compound & space group & theory & remark & relative energy vs. P-4m2 ordering [meV per atom] \\
\hline
VNi2Si3 & I-42d & LDA & doubtful: it includes the strain energy of another functional's geometry & 2.412 \\
In3GaSb4 & I-42m & TM & doubtful: it includes the strain energy of another functional's geometry & -5.062 \\